Q: What does PET-OMAD-S+D3(BJ) (machine-learned potential) give for Hf2Si3C5 (P3m1, trigonal) (+2% biaxial strain in the (11-20) plane)?
A: The volume is 12.6 Å³/atom.

Task: estimate the DFT (PBE) result for face-centered cubic niobium metal.
Answer: density of states within about 0.2 eV of the Fermi level 1.527 states/eV per atom and mean Fermi velocity 4.876 10⁵ m/s

Q: What does PET-OMAD-S (machine-learned potential) give for Ta4WZrC6 (tantalum tungsten zirconium carbide) (P3m1, trigonal)?
A: The elastic constant C44 is 207.3 GPa.

Task: estimate the DFT (PBEsol) result for Sr2ZrSnO6 (I4/m) (+1.5% biaxial strain in the (001) plane).
Answer: energy relative to the unstrained cell 4.900 meV/atom and mean in-plane stress, positive in tension 4.065 GPa

Q: What does DFT (PBEsol) give for cubic perovskite lead metastannate?
A: The density is 9.173 g/cm³, the mean distance to the nearest neighbour is 2.207 Å, the lattice constant a is 4.075 Å and the mean distance from the Pb site to its 12 nearest neighbours is 2.882 Å.
In the lab, PbSnO3 (phase not stated) shows a density of 8.1 g/cm³.

Task: estimate the r2SCAN meta-GGA result for La2ScAlO6 (R-3) (remark: doubtful).
Answer: electron effective mass 2.46 m_e

Task: estimate the DFT (PBE) result for HfNbC2 (hafnium niobium carbide) (P4/mmm, tetragonal).
Answer: density of states within about 0.2 eV of the Fermi level 0.303 states/eV per atom, mean Fermi velocity 6.949 10⁵ m/s, shear modulus (Hill average) 201.9 GPa, Young's modulus (Hill average) 485.1 GPa, elastic constant C11 524.3 GPa and elastic constant C12 169.9 GPa

Task: estimate the PET-OMat-S (machine-learned potential) result for AuCdSn2 intermetallic (P-3m1, trigonal) (remark: without LO-TO splitting).
Answer: highest zone-center phonon 142 cm-1

Q: What does DFT (PBEsol) give for Al2ScN3 (aluminum scandium nitride) (P3m1, trigonal) (+1.5% uniaxial strain along [1-100])?
A: The calculated smallest direct gap is 2.995 eV.

Task: estimate the DFT (PBEsol) result for ScCu2InO4 (C2/m) (-3% biaxial strain in the (010) plane) (remark: doubtful).
Answer: hole mass (harmonic mean over directions) 2.200 m_e

Q: What does DFT (PBEsol) give for W3Mo intermetallic (P2/m, monoclinic) (+0.75% uniaxial strain along [100])?
A: The longest distance from W to its first shell of neighbours is 2.757 Å and the mean transverse strain is -0.221 %.

Q: What does PET-MAD-S 1.6 (machine-learned potential) give for TaTiCN (P4/mmm, tetragonal)?
A: The bulk modulus is 274 GPa.